{"compound": "AgAcTeO6", "space_group": "P312", "method": "N12-SX", "remark": "doubtful: a missing or small moment may come from starting with too little spin, or none", "calculated band gap [eV]": 0.00}
{"compound": "BaYAlO4", "space_group": "Imma", "system": "on the lattice of BaScAlO4", "method": "PBE0", "calculated band gap [eV]": 4.51}
{"compound": "Hg2Ge2PAs3", "space_group": "Pc", "method": "r2SCAN", "calculated band gap [eV]": 0.00}
{"compound": "HgKRbSb", "space_group": "P-6m2", "method": "revTPSS", "calculated band gap [eV]": 0.00}
{"compound": "PbO2", "space_group": "I41/amd", "system": "+3% biaxial strain in the (100) plane", "method": "HSE06", "remark": "doubtful", "calculated band gap [eV]": 0.48, "measured": "unstrained PbO2 (β, P42/mnm): optical gap 1.7 eV"}
{"compound": "Cu3Pd5", "space_group": "P4/mmm", "method": "v2-sregTM", "calculated band gap [eV]": 0.00}
{"compound": "Zr3PtS6Se2", "space_group": "R-3m", "system": "-1.6% uniaxial strain along [0001]", "method": "HSE06", "calculated band gap [eV]": 0.95}
{"compound": "Ti4Co3Ni", "space_group": "Amm2", "method": "r2SCAN", "calculated band gap [eV]": 0.00}
{"compound": "Cd6ZrO8", "space_group": "Fm-3m", "system": "at 2 GPa", "method": "HSE06", "calculated band gap [eV]": 1.60}
{"compound": "Co3NiGe3Si", "space_group": "R3", "system": "-2.4% biaxial strain in the (10-10) plane", "method": "HSE06", "calculated band gap [eV]": 0.00}
{"compound": "BiBa2KO5", "space_group": "Immm", "system": "-1% biaxial strain in the (010) plane", "method": "HSE06", "calculated band gap [eV]": 3.16}
{"compound": "AgAu2Y3Cd2Mg", "space_group": "Ama2", "method": "r2SCAN+rVV10", "calculated band gap [eV]": 0.00}